DFT-r2SCAN predicts that SrPd4Ga6 (P-6m2) has a volume per atom of 17.4 Å^3/atom.
r²SCAN, intrinsic part, bands filled at 300 K predicts that AuSi (Cmcm) has a spin Hall conductivity (r2SCAN) of -6 ħ/e S/cm and a r2SCAN spin Hall conductivity with spin polarization parallel to the spin current of 9 ħ/e S/cm.
DFT-r2SCAN gives Ca2YSe3 (P-3m1, no. 164) an E_f of -2.21 eV/atom.
DFT-r2SCAN gives Sc2AsTe (R-3m, no. 166) a smallest eigenvalue of the plasma frequency tensor of 2.59 eV, a ratio of the second-largest to the largest principal plasma energy of 1, a fraction of incident solar radiation absorbed by a flat surface of 61 %, a light transmittance τv of a layer of thickness 10 nm under daylight illumination of 46 %, a Q_LSP (−ε′/ε″) at 800 nm of 0.00 and an optical reflectance for 800 nm light of 34 %.
DFT-r2SCAN gives Ca3PdSi3 (C2/m) (spin-orbit: if heavy) a logarithmic average phonon frequency ω_log of 16.5 meV and a λ⟨ω²⟩ (r2SCAN, with any SOC correction) of 174 meV².
DFT-HSE06 gives AgGa5S8 (P-4, no. 81) a volume per atom of 21.7 Å^3/atom.
DFT-r2SCAN predicts that MnVS3 (P-1) has a maximum local magnetic moment of 3.62 μ_B, a magnetisation μ0M of 0.00 T and a magnitude of the spin polarization at the Fermi level of 0.00 %.
DFT-r2SCAN gives a (102)-oriented surface of SrNi2Ge2 (I4/mmm, no. 139) (without spin polarization) a surface energy γ of 1.01 J/m^2.
Boltzmann equation in r²SCAN, with Al's mass set to 69.7 predicts that chalcopyrite CuAlS2 (temperature: 300, mass of: Al, mass: 69.7) has a coherence fraction κC/(κP + κC) at 300 K from r2SCAN BTE calculations with one element's mass modified of 1.50 %, a r2SCAN BTE 4ph share of heat-carrying phonon scattering at T = 300 K with mass substitution on one element of 14.9 %, a mean free path above which phonons carry half of the heat at 300 K (Boltzmann transport equation, r²SCAN, altered mass for one element) of 185.4 nm, a κL along a at 300 K (BTE, r2SCAN, one element's mass modified) of 9.54 W m⁻¹ K⁻¹, a b-axis lattice thermal conductivity at 300 K (BTE, r2SCAN) with the atomic mass of one element changed of 9.54 W m⁻¹ K⁻¹ and a r²SCAN Boltzmann transport lattice thermal conductivity κ_lat along c at 300 K with an artificial mass for one element of 10.21 W m⁻¹ K⁻¹.
DFT-HSE06 gives LaBi7Ti6O24 (P1, no. 1) a magnetic moment per atom of 0.00 μB per atom.
DFT-r2SCAN gives a (101)-oriented surface of SrTi(AsO4)2 (C2/m, no. 12) a surface energy γ of 0.60 J/m^2.
DFT-HSE06 predicts that MgZn2Te3 (Cc, no. 9) has a calculated minimum direct band gap of 2.59 eV.
r²SCAN+rVV10 predicts that Cs2RbAg3P2 (R-3m, no. 166) has a volume per atom of 30.2 Å^3/atom.
r²SCAN+rVV10 gives a (103)-oriented surface of YWN2 (Pnma, no. 62) a surface energy γ of 2.24 J/m^2.
Boltzmann equation in r²SCAN, with Sr's mass set to 40.1 gives SrCa3O4 (Cmmm, no. 65) (temperature: 600, mass of: Sr, mass: 40.1) a κl,avg (600 K, BTE, r2SCAN, mass of one element modified) of 5.58 W m⁻¹ K⁻¹, a lattice thermal conductivity along the most conductive direction at 600 K (BTE, r2SCAN, atomic mass of one element changed) of 5.76 W m⁻¹ K⁻¹, a lattice thermal conductivity along the least conductive direction at 600 K (BTE, r2SCAN, one element's atomic mass modified) of 5.29 W m⁻¹ K⁻¹, a lattice thermal conductivity anisotropy κ_max/κ_min at 600 K with one element's mass changed (BTE, r2SCAN) of 1.09, an isotopically pure average lattice thermal conductivity at 600 K (r2SCAN, BTE, one element's mass changed) of 5.60 W m⁻¹ K⁻¹ and an average frequency-normalised phonon broadening at 600 K from Boltzmann transport in r2SCAN with a modified mass for one element of 6.10 %.
DFT-r2SCAN predicts that NbVGeC (P-3m1, no. 164) has a phonon-limited resistivity at 300 K along the most conductive direction (r2SCAN, with any spin-orbit correction) of 27.25 micro-ohm cm.